DFT results

Within PBEsol on HSE06 geometries, a Ga(Mg)-N(O) pair in rock-salt MgO (charge -1, spin 1/2, about C4v symmetry, nucleus: Mg with 6 O at 2.02 to 2.11 Å, 4.24 Å from the atom with the most spin, mean of 4 alike) (remark: this charge is never the stable one) is found to have a CQ(²⁵Mg) of -3.45 MHz and an integrated spin magnetization in the atom's Voronoi volume of 0.009 electrons.